First-principles data

Formula & Symmetry & Case & Theory & Remark & Result \\
\hline
D022 vanadium trialuminide & - & Mn dopant on an Al site (site 2 of 2), 1 in every 27 substituted & r²SCAN & - & a 3.742 Å; cell length c 8.256 Å; average distance from the impurity site to the 12 nearest atoms 2.719 Å; change in cell volume per atom 0.054 % \\
hexagonal Al₃Co₂PtZr₃ & P-62m & - & r²SCAN & - & a 6.951 Å; cell length c 3.519 Å; ρ 7.528 g/cm³; nearest-neighbor distance averaged over all atoms 2.615 Å; min. internuclear distance 2.534 Å \\
monoclinic O₄SbSc & P2₁/c & - & HSE06 & - & a 5.695 Å; b lattice parameter 4.726 Å; cell length c 5.644 Å; ρ 5.431 g/cm³; nearest-neighbor distance averaged over all atoms 1.985 Å; conventional unit-cell parameter β 111.7 ° \\
hexagonal RuSbU & P-62m & Pt dopant on a Ru site (next to 3 Sb and 6 U), 1 in every 9 substituted & PBEsol & - & a 7.273 Å; cell length c 3.963 Å; average distance from the impurity site to the 9 nearest atoms 2.935 Å; change in cell volume per atom 0.826 % \\
TaSn2 & P3212 & - & r²SCAN & - & a 5.369 Å; cell length c 7.408 Å \\
cubic InLi₂Ni & F-43m & Co dopant on a Ni site, 12.5% Co doping & r²SCAN & - & a 6.173 Å; average distance from the impurity site to the 8 nearest atoms 2.694 Å; change in cell volume per atom 0.858 % \\
trigonal Ca₂Pd₆Sn & P-3 & - & r²SCAN & - & a 5.725 Å; cell length c 6.009 Å \\
C14 Co₂Ta & P6₃/mmc & Mn dopant on a Ta site, 1 in every 12 substituted & r²SCAN & - & a 4.766 Å; cell length c 7.780 Å; average distance from the impurity site to the 16 nearest atoms 2.799 Å; change in cell volume per atom -0.565 % \\
TiFe2Ir & F-43m & - & r²SCAN & doubtful & a 5.985 Å \\
monoclinic C₈Ta₅VW₂ & Cm & - & r²SCAN & - & a 10.32 Å; b lattice parameter 3.110 Å; cell length c 10.87 Å \\
monoclinic Bi₃ClSb₉Se₁₁Te₆ & Cm & - & r²SCAN+D3(BJ) & - & a 7.200 Å; b lattice parameter 12.62 Å; cell length c 19.71 Å \\
cubic OSc₄ & Pm-3m & - & r²SCAN & - & a 4.553 Å \\